At the HSE06 level, the V_SiH complex close to the SiO₂-on-polar-4H-SiC interface (0.7 Å into the 4H-SiC from interface 1, the Si face, (0001), of 4H-SiC against SiO2) (remark: one site in one model; the passivant doesn't stay bonded at the defect; the defect moves or rebonds away from this site; includes a wider rearrangement of the stack; its depth differs with its charge; this method missed its lab check) shows a trap energy ET − EV for the +3/0 transition, with EV of 4H-SiC of 0.98 eV.
According to r2SCAN+rVV10, an F atom (in C4F4; bonded to C; F-C 1.30 Å) of reacted hexafluorobutadiene (split into C4F4 (on Hf and O) and 2 × F (on Hf)) on bare m-HfO₂(001) surface (coverage 0.95 per nm²) (remark: the surface is metastable, as it has a lower form; other products may be lower) has a height h above the top non-H atom of the adsorbate-free slab of 2.1 Å.